Computed values

[r2SCAN] VNi5 (C2/m), on the lattice of NbNi5: average nearest-neighbour interatomic distance = 2.505 Å, mean distance d_avg of the 12 nearest atoms from the V site = 2.531 Å
[r2SCAN] Co2CuAl4 (#166), same cell size and shape as Ir2CuAl4: average nearest-neighbour interatomic distance = 2.507 Å, mean distance d_avg of the 11 nearest atoms from the Co site = 2.648 Å
[HSE06] MgGeO3 ilmenite, [0001] axis strained by +1%, remaining dimensions unchanged: average nearest-neighbour interatomic distance = 1.895 Å, shortest Ge nearest-neighbour distance = 1.862 Å, longest Ge bond length in the first coordination shell = 1.946 Å
[PBEsol] Ca4La4Sb3As (#38), same cell size and shape as Ba4La4Sb3As: average nearest-neighbour interatomic distance = 3.356 Å, average distance from the Ca site to its first coordination shell = 3.780 Å
[r2SCAN] Hg6Se4TeS (#21), same cell size and shape as Cd6Se4TeS: average nearest-neighbour interatomic distance = 2.625 Å, mean distance d_avg of the 4 nearest atoms from the Hg site = 2.672 Å
[r2SCAN] Hf3SnC2 MAX phase, same cell size and shape as Hf3GaC2: average nearest-neighbour interatomic distance = 2.360 Å, mean distance d_avg of the 12 nearest atoms from the Sn site = 3.137 Å
[r2SCAN] Pt3Cu3Ga2 (#47), same cell size and shape as Ag3Cu3Ga2: average nearest-neighbour interatomic distance = 2.703 Å, mean distance d_avg of the 12 nearest atoms from the Pt site = 2.742 Å
[r2SCAN] 4H-Ge, strained +3% in shear between [0001] and [11-20]: average nearest-neighbour interatomic distance = 2.445 Å, shortest Ge nearest-neighbour distance = 2.445 Å, longest Ge bond length in the first coordination shell = 2.474 Å
[r2SCAN+D3(BJ)] MnFeSe2 (P-4m2), +3% uniaxial strain along [001], other dimensions held: average nearest-neighbour interatomic distance = 2.402 Å, shortest Mn nearest-neighbour distance = 2.402 Å, longest Mn bond length in the first coordination shell = 2.511 Å
[r2SCAN] Li2TaBiO6 (R3), +3% shear strain between [0001] and [11-20]: average nearest-neighbour interatomic distance = 1.970 Å, shortest Ta nearest-neighbour distance = 1.941 Å, longest Ta bond length in the first coordination shell = 2.054 Å
[r2SCAN] Zr5Sn2C3 (R-3m), on the lattice of Zr5Zn2C3: average nearest-neighbour interatomic distance = 2.431 Å, mean distance d_avg of the 12 nearest atoms from the Sn site = 3.186 Å
[r2SCAN] TiMoHfO9 (#99), same cell size and shape as TiMoIrO9: average nearest-neighbour interatomic distance = 1.860 Å, mean distance d_avg of the 6 nearest atoms from the Hf site = 2.009 Å
[r2SCAN] Cs2PtF6 (#164), strained +0.75% in shear between [1-100] and [11-20]: average nearest-neighbour interatomic distance = 2.218 Å, shortest Pt nearest-neighbour distance = 1.959 Å, longest Pt bond length in the first coordination shell = 1.960 Å
[PBEsol] Cr2MoZn12 (#87), same cell size and shape as Cr2MoAu12: average nearest-neighbour interatomic distance = 2.696 Å, mean distance d_avg of the 12 nearest atoms from the Zn site = 2.879 Å
[PBEsol] Ce2AsCl2I (P4mm), +3% uniaxial strain along [001], other dimensions held: average nearest-neighbour interatomic distance = 3.010 Å, shortest Cl nearest-neighbour distance = 2.917 Å, longest Cl bond length in the first coordination shell = 3.072 Å
[PBEsol] Ti5WCu4 (#123), same cell size and shape as Ti5WRu4: average nearest-neighbour interatomic distance = 2.652 Å, mean distance d_avg of the 8 nearest atoms from the Cu site = 2.654 Å